When phosphorus trapped by the aluminum vacancy in OsAl in Pm-3m (P next to 8 Os and 6 Al) is calculated with r²SCAN, the shortest P-Os distance is 2.50 Å, the shortest P-Al distance is 3.08 Å and the distance of P from the nearest ideal Al site (a vacated one) is 0.00 Å.